DFT results

formula & space group & case & theory & remark & result \\
\hline
BaFeO6I & P312 & (11-20) surface, 7.9 Å film & DFT-r2SCAN & not the ground state & largest spin moment on one atom 2.883 μB \\
(010)-oriented Ir2Pt surface & Cmcm & film 11.6 angstroms in thickness & DFT-HSE06 & - & density of states within about 0.2 eV of the Fermi level 0.755 states/eV per atom \\
Rb2PdH2 & I4/mmm & (001) surface, 19.0 Å film & MACE-MPA-0 (machine-learned potential) & - & surface energy 0.1 J/m² \\
KNaTl2O2 & Cm & substitutional lead impurity at the thallium site (site 1 of 2), 1 of 12 replaced & SCAN+rVV10 & doubtful: it includes the strain energy of another functional's geometry & substitution energy 0.5 eV \\
(001)-oriented BaIrP surface & Cmce & film 7.7 angstroms in thickness & DFT-PBEsol & - & ionization potential 4.0 eV \\
(110)-oriented GaTaO4 surface & C2/m & film 3.6 angstroms in thickness & DFT-PBEsol & - & surface energy 0.7 J/m² \\
(100)-oriented La3GeS2 surface & Immm & film 8.5 angstroms in thickness & DFT-PBEsol & - & work function 2.8 eV \\
Pb3Mn3P2TeO14 & P321 & - & vdW-DF2 & not the ground state & calculated widest gap near the Fermi level 1.173 eV; calculated gap between filled and empty levels 1.173 eV \\
(11-20)-oriented Cs2NaMnH6 surface & P-3m1 & film 12.4 angstroms in thickness & optB86b-vdW & doubtful: it includes the strain energy of another functional's geometry & surface energy 0.3 J/m² \\
Mg2CdSe3 & C2/m & - & DFT-r2SCAN & - & density 5.154 g/cm³; mean distance to the nearest neighbour 2.761 Å; lattice constant a 20.39 Å; lattice constant b 3.922 Å; lattice constant c 6.799 Å; β of the conventional cell 109.5 ° \\
HfSn2Pt2S10 & P3m1 & Al substituting for Sn (site 1 of 2), 1 in 6 & r²SCAN+rVV10+SOC & - & substitution energy -0.9 eV \\
SrPdRuGe2 & I-4m2 & - & DFT-HSE06 & doubtful: it includes the strain energy of another functional's geometry & energy of formation -0.7 eV per atom \\
(010)-oriented Sc5MoN6 surface & C2/m & film 9.3 angstroms in thickness & DFT-HSE06 & doubtful: it includes the strain energy of another functional's geometry & surface energy 2.6 J/m² \\
CsAuI4O12 & C2 & neutral iodine vacancy defect (site 1 of 2), cell size N_atoms = 36 & DFT-PBEsol & - & mean outward shift of the defect site's first shell of neighbours -0.260 Å; largest shift of a host atom 2.215 Å \\
UNi4Al & F-43m & neutral uranium-on-nickel antisite, cell size N_atoms = 24 & mBEEF & - & density of states within about 0.4 eV of the Fermi level 1.352 states/eV per atom \\
(001)-oriented TiNb4C4 surface & I4/m & film 4.4 angstroms in thickness & HSE12s & doubtful: it includes the strain energy of another functional's geometry & surface energy 2.1 J/m² \\
(100)-oriented Zr2Sn surface & Pnma & film 5.9 angstroms in thickness & HISS & doubtful: it includes the strain energy of another functional's geometry & surface energy 1.7 J/m² \\
TaTi3C4 & Cmmm & neutral titanium vacancy defect (site 1 of 2), cell size N_atoms = 32 & PBEsol+DMFT & - & largest lasting moment of a d shell in the paramagnet 0.087 μB; largest instantaneous moment of a d shell 1.489 μB \\
LaBiO2Te & I4mm & substitutional germanium impurity at the bismuth site, 1 of 5 replaced & B3PW91 & doubtful & net spin moment of the cell 0.000 μB; largest spin moment on one atom 0.000 μB \\
(110)-oriented Cu4Zn4Al surface & I4/mmm & film 11.0 angstroms in thickness & MS-PBEl & doubtful & density of states within about 0.2 eV of the Fermi level 0.265 states/eV per atom \\
Hf4Mn & I4/m & - & vdW-DF-cx & doubtful: it includes the strain energy of another functional's geometry & energy of formation -0.1 eV per atom \\
GaSnTe & R-3m & - & r²SCAN+rVV10 & - & density of states within about 0.2 eV of the Fermi level 0.070 states/eV per atom \\
(11-20)-oriented RhCu2Al3 surface & P-3m1 & film 4.2 angstroms in thickness & HISS & - & calculated band gap 0.0 eV \\
Nb3Au2 & I4/mmm & - & TASK & - & density of states within about 0.4 eV of the Fermi level 0.577 states/eV per atom \\
bandylite (H4CuBO4Cl) & - & substitutional aluminum impurity at the boron site, 1 of 4 replaced & DFT-r2SCAN & - & calculated widest gap near the Fermi level 2.895 eV; calculated gap between filled and empty levels 1.052 eV \\
(010)-oriented SrPt2InSb surface & P2_1/m & film 9.0 angstroms in thickness & DFT (LDA) & - & density of states within about 0.2 eV of the Fermi level 0.512 states/eV per atom \\
Tl4PbTe3 & I4/mcm & substitutional chlorine impurity at the tellurium site (8-fold site), 1 of 12 replaced & WC & doubtful & substitution energy -0.9 eV \\
TaNbW2C3 & R3m & substitutional nitrogen impurity at the carbon site (site 3 of 3), 1 of 12 replaced & DFT-HSE06 & - & density of states within about 0.4 eV of the Fermi level 0.362 states/eV per atom \\
CoPbO6At & P312 & (11-20) surface, 5.2 Å film & DFT-HSE06 & - & calculated band gap 1.1 eV \\
HfPtNiIn & F-43m & (110) surface, 11.3 Å film & HISS+SOC & - & work function 4.3 eV \\
(11-20)-oriented PdFeTe2 surface & P-3m1 & film 8.0 angstroms in thickness & r²SCAN+rVV10 & - & calculated band gap 0.0 eV \\
(11-20)-oriented CsLi2BiBr6 surface & R-3 & film 6.9 angstroms in thickness & HISS & doubtful: it includes the strain energy of another functional's geometry & surface energy 0.1 J/m² \\